r2SCAN predicts that an O atom (bonded to 3 In; 3.84 Å from the defect) at an O vacancy holding one H (charge -1; as H on metal; the missing O was bonded to 3 In; nearest metals In at 1.8 Å, In at 2.2 Å, In at 2.2 Å, In at 2.9 Å and In at 3.6 Å) in amorphous In-Ga-Zn-O (In:Ga:Zn = 10:1:1) (remark: such values missed their lab check; a learned potential made the glass; it may ionize in a larger cell; metals trap two of the electrons, and in HSE06 such forms are almost never as stable as charge +1) has a ¹⁷O NMR quadrupolar coupling parameter C_Q of 5.67 MHz and a η (EFG) of 0.40.
LAK on r²SCAN geometries gives an O atom (bonded to 4 Zn; 3.59 Å from the defect) (the higher in coupling of 2 such) at interstitial H (charge -1; as a hydroxyl; nearest metals Zn at 2.3 Å, Zn at 2.5 Å, Zn at 2.8 Å, Zn at 3.0 Å and Zn at 3.4 Å) in amorphous GaZnO_x (Ga/Zn = 1/5) (remark: such values missed their lab check; a learned potential made the glass; metals trap two of the electrons, and in HSE06 such forms are almost never as stable as charge +1; includes a lasting rearrangement of the glass) a ¹⁷O NMR quadrupolar coupling parameter C_Q of 2.28 MHz.
LAK on r²SCAN geometries predicts that an O atom (bonded to 4 In; 3.62 Å from the defect) at interstitial H (charge +1; as a hydroxyl; nearest metals Ga at 2.4 Å, In at 2.6 Å, Ga at 2.9 Å, In at 2.9 Å and In at 3.1 Å) in amorphous In-Ga oxide (In:Ga = 2:1) (remark: such values missed their lab check; a learned potential made the glass) has a ¹⁷O NMR quadrupolar coupling parameter C_Q of -2.39 MHz.
LAK on r²SCAN geometries gives an O atom (bonded to 4 In; 2.94 Å from the defect) at interstitial H (charge +1; as a hydroxyl; nearest metals Zn at 2.5 Å, In at 2.6 Å, In at 2.7 Å, In at 2.9 Å and In at 3.1 Å) in amorphous InZnO_x (In/Zn = 5/1) (remark: such values missed their lab check; a learned potential made the glass; the sign means little, as η is near 1) a ¹⁷O NMR quadrupolar coupling parameter C_Q of 2.94 MHz.
LAK on r²SCAN geometries gives an O atom (bonded to 1 In and 3 Zn; 3.70 Å from the defect) at an O vacancy with one H 4.0 Å away (charge -1; as H on metal; the missing O was bonded to 2 In and 1 Ga; the metals nearest to the vacant site are Zn at 1.7 Å, In at 2.0 Å, In at 2.5 Å, Zn at 3.0 Å and Ga at 3.5 Å) in a-InGaZnO4 model prepared by cooling at 270 K/ps (remark: such values missed their lab check; a learned potential made the glass; it may ionize in a larger cell; metals trap two of the electrons, and in HSE06 such forms are almost never as stable as charge +1) a ¹⁷O NMR quadrupolar coupling parameter C_Q of 2.32 MHz.
LAK on r²SCAN geometries gives an O atom (bonded to 2 In and 2 Ga at 1.88 to 2.35 Å) in amorphous In-Ga oxide (In:Ga = 1:1) (defect-free, quenched sample 6) (remark: such values missed their lab check; a learned potential made the glass) a ¹⁷O NMR quadrupolar coupling parameter C_Q of -1.99 MHz.
r2SCAN predicts that an O atom (bonded to 1 Ga and 3 Zn; 2.70 Å from the defect) at interstitial H (charge -1; as a hydroxyl; nearest metals In at 2.4 Å, Zn at 2.4 Å, In at 2.5 Å, Ga at 2.6 Å and In at 3.1 Å) in amorphous In-Ga-Zn-O (In:Ga:Zn = 3:2:1) (remark: such values missed their lab check; a learned potential made the glass; metals trap two of the electrons, and in HSE06 such forms are almost never as stable as charge +1; the sign means little, as η is near 1) has a ¹⁷O NMR quadrupolar coupling parameter C_Q of 3.87 MHz and a η (EFG) of 0.90.
r²SCAN with semicore states predicts that an O atom (bonded to 1 In and 3 Ga at 1.93 to 2.41 Å) in amorphous In-Ga-Zn oxide (In:Ga:Zn = 3:1:1) (defect-free, quenched sample 7) (remark: such values missed their lab check; a learned potential made the glass; the sign means little, as η is near 1) has a ¹⁷O NMR quadrupolar coupling parameter C_Q of -2.03 MHz.
r2SCAN gives an O atom (bonded to 4 Zn; 3.17 Å from the defect) at an O vacancy holding one H (charge -1; as H on metal; the missing O was bonded to 2 In and 2 Zn; nearest metals Zn at 1.8 Å, In at 1.9 Å, In at 1.9 Å, Zn at 2.5 Å and Zn at 3.1 Å) in amorphous In-Ga-Zn-O (In:Ga:Zn = 5:1:6) (remark: such values missed their lab check; a learned potential made the glass; the structure isn't a minimum in HSE06; metals trap two of the electrons, and in HSE06 such forms are almost never as stable as charge +1) a ¹⁷O NMR quadrupolar coupling parameter C_Q of -1.95 MHz and a η (EFG) of 0.41.
HSE06 on r²SCAN geometries gives an O atom (bonded to 4 In; 3.92 Å from the defect) at an O vacancy with one H 2.8 Å away (charge -1; as H on metal; the missing O was bonded to 4 In; the metals nearest to the vacant site are In at 1.8 Å, In at 2.1 Å, In at 2.1 Å, In at 2.6 Å and In at 3.7 Å) in amorphous In2O3 (a-In2O3) (remark: such values missed their lab check; a learned potential made the glass; it may ionize in a larger cell; metals trap two of the electrons, and in HSE06 such forms are almost never as stable as charge +1) a ¹⁷O NMR quadrupolar coupling parameter C_Q of 0.83 MHz.
HSE06 on r²SCAN geometries gives an O atom (bonded to 1 In and 2 Ga; 2.77 Å from the defect) at an O vacancy holding two H (charge 0; as two H on metals; the missing O was bonded to 1 Ga and 2 Zn; nearest metals Ga at 1.9 Å, Zn at 1.9 Å, Zn at 2.1 Å, Zn at 3.1 Å and Ga at 3.3 Å) in amorphous In-Ga-Zn-O (In:Ga:Zn = 1:1:2) (remark: such values missed their lab check; a learned potential made the glass) a ¹⁷O NMR quadrupolar coupling parameter C_Q of 6.00 MHz.
HSE06 on r²SCAN geometries gives an O atom (bonded to 2 Ga and 1 Zn; 3.23 Å from the defect) at interstitial H (charge +1; as a hydroxyl; nearest metals Zn at 2.5 Å, Ga at 2.5 Å, Ga at 2.6 Å, Zn at 2.6 Å and Ga at 2.7 Å) in amorphous In-Ga-Zn-O (In:Ga:Zn = 1:4:1) (remark: such values missed their lab check; a learned potential made the glass) a ¹⁷O NMR quadrupolar coupling parameter C_Q of -3.76 MHz.
HSE06 on r²SCAN geometries predicts that an O atom (bonded to 3 In and 1 Zn; 3.39 Å from the defect) at an O vacancy with one H 3.3 Å away (charge -1; as H on metal; the missing O was bonded to 3 In and 1 Zn; the metals nearest to the vacant site are In at 1.7 Å, In at 2.1 Å, In at 2.5 Å, In at 2.7 Å and Zn at 3.7 Å) in amorphous In-Ga-Zn-O (In:Ga:Zn = 3:1:2) (remark: such values missed their lab check; a learned potential made the glass; it may ionize in a larger cell; metals trap two of the electrons, and in HSE06 such forms are almost never as stable as charge +1) has a ¹⁷O NMR quadrupolar coupling parameter C_Q of 2.83 MHz.
r²SCAN with semicore states predicts that an O atom (bonded to 4 In at 2.08 to 2.31 Å) in amorphous InGaO_x (In/Ga = 3/1) (melt-quench model no. 5, without defects) (remark: such values missed their lab check; a learned potential made the glass) has a ¹⁷O NMR quadrupolar coupling parameter C_Q of -1.51 MHz.
LAK on r²SCAN geometries gives an O atom (bonded to 1 Ga and 2 Zn; to 1 In, 1 Ga and 2 Zn without the defect; 2.73 Å from the defect) at an O vacancy with one H 2.2 Å away (charge -1; as H on metal; the missing O was bonded to 3 Ga; the metals nearest to the vacant site are Ga at 1.6 Å, Ga at 1.6 Å, Ga at 2.5 Å, Ga at 3.2 Å and Ga at 3.3 Å) in amorphous In-Ga-Zn-O (In:Ga:Zn = 1:3:2) (remark: such values missed their lab check; a learned potential made the glass; metals trap two of the electrons, and in HSE06 such forms are almost never as stable as charge +1) a ¹⁷O NMR quadrupolar coupling parameter C_Q of -2.39 MHz.
r2SCAN gives an O atom (bonded to 2 In and 1 Ga; 2.81 Å from the defect) at interstitial H (charge -1; as a hydroxyl; nearest metals Ga at 2.4 Å, Ga at 2.5 Å, Ga at 2.6 Å, Ga at 2.6 Å and In at 2.8 Å) in amorphous In-Ga oxide (In:Ga = 1:2) (remark: such values missed their lab check; a learned potential made the glass; metals trap two of the electrons, and in HSE06 such forms are almost never as stable as charge +1; includes a lasting rearrangement of the glass) a ¹⁷O NMR quadrupolar coupling parameter C_Q of 5.54 MHz and a η (EFG) of 0.42.
r2SCAN predicts that an O atom (bonded to 2 In and 2 Zn; to 1 In and 3 Zn without the defect; 1.90 Å from the defect) at an O vacancy with one H 3.6 Å away (charge -1; as H on metal; the missing O was bonded to 1 In and 3 Zn; the metals nearest to the vacant site are In at 2.0 Å, Zn at 2.1 Å, In at 2.4 Å, In at 2.6 Å and Zn at 3.1 Å) in amorphous InZnO_x (In/Zn = 1/1) (remark: such values missed their lab check; a learned potential made the glass; it may ionize in a larger cell; metals trap two of the electrons, and in HSE06 such forms are almost never as stable as charge +1) has a ¹⁷O NMR quadrupolar coupling parameter C_Q of 2.61 MHz and a η (EFG) of 0.80.
HSE06 on r²SCAN geometries gives an O atom (bonded to 2 Ga and 1 Zn; 3.89 Å from the defect) at an O vacancy with one H 2.6 Å away (charge -1; as H on metal; the missing O was bonded to 3 Ga; the metals nearest to the vacant site are Ga at 1.4 Å, Ga at 1.6 Å, Ga at 2.2 Å, Ga at 3.4 Å and Zn at 3.4 Å) in amorphous GaZnO_x (Ga/Zn = 2/1) (remark: such values missed their lab check; a learned potential made the glass; metals trap two of the electrons) a ¹⁷O NMR quadrupolar coupling parameter C_Q of 6.22 MHz.
LAK on r²SCAN geometries gives an O atom (bonded to 4 In at 2.10 to 2.24 Å) in amorphous In-Ga-Zn-O (In:Ga:Zn = 2:3:1) (melt-quench model no. 5, without defects) (remark: such values missed their lab check; a learned potential made the glass) a ¹⁷O NMR quadrupolar coupling parameter C_Q of -1.44 MHz.
r²SCAN with semicore states gives an O atom (bonded to 3 Ga at 1.83 to 1.88 Å) in amorphous GaZnO_x (Ga/Zn = 5/1) (melt-quench model no. 4, without defects) (remark: such values missed their lab check; a learned potential made the glass) a ¹⁷O NMR quadrupolar coupling parameter C_Q of 5.43 MHz.
LAK on r²SCAN geometries gives an O atom (bonded to 2 In and 1 Zn; 3.30 Å from the defect) at an O vacancy (charge 0; the missing O was bonded to 3 In and 1 Zn; nearest metals In at 1.6 Å, In at 2.1 Å, In at 2.4 Å, Zn at 2.7 Å and In at 3.7 Å) in amorphous InZnO_x (In/Zn = 2/1) (remark: such values missed their lab check; a learned potential made the glass; it may ionize in a larger cell) a ¹⁷O NMR quadrupolar coupling parameter C_Q of 4.62 MHz.
LAK on r²SCAN geometries gives an O atom (bonded to 1 In and 2 Ga; 2.82 Å from the defect) at an O vacancy (charge +2; the missing O was bonded to 1 In, 1 Ga and 1 Zn; nearest metals Ga at 1.9 Å, Zn at 2.1 Å, In at 3.0 Å, In at 3.1 Å and In at 3.4 Å) in amorphous In-Ga-Zn oxide (In:Ga:Zn = 1:2:1) (remark: such values missed their lab check; a learned potential made the glass; the structure isn't a minimum in HSE06; includes a lasting rearrangement of the glass) a ¹⁷O NMR quadrupolar coupling parameter C_Q of 5.51 MHz.
r²SCAN with semicore states gives an O atom (bonded to 3 Ga at 1.86 to 2.09 Å) in amorphous InGaO_x (In/Ga = 1/5) (melt-quench model no. 4, without defects) (remark: such values missed their lab check; a learned potential made the glass) a ¹⁷O NMR quadrupolar coupling parameter C_Q of 7.05 MHz.
r²SCAN with semicore states gives an O atom (bonded to 2 In and 2 Zn at 1.98 to 2.36 Å) in amorphous InZnO_x (In/Zn = 1/2) (melt-quench model no. 7, without defects) (remark: such values missed their lab check; a learned potential made the glass) a ¹⁷O NMR quadrupolar coupling parameter C_Q of 2.84 MHz.